DFT results

| Formula | Case | Method | Result |
|---|---|---|---|
| an intermediate of the gas-phase ligand exchange TaI5 + TiCl4 → TaClI4 + TiCl3I | singlet, with both the old and the new bonds | ωB97X-D3(BJ) | entropy relative to the separated reactants at 298 K and 1 bar -179.0 J/(mol K); r_I–Ti (extra reactant–reactant bond) 2.83 Å; bond order (Mayer) of the additional I···Ti bonding interaction between the reactants 0.58; sum of Hirshfeld charges on the atoms of the first reactant 0.23 e |
| product adduct in the gas-phase ligand-exchange reaction of InF₃ with SiCl₄ to give InClF₂ and SiCl₃F | singlet | ωB97X-D3(BJ) | entropy relative to the separated reactants at 298 K and 1 bar -133.8 J/(mol K); sum of Hirshfeld charges on the atoms of the first reactant -0.08 e |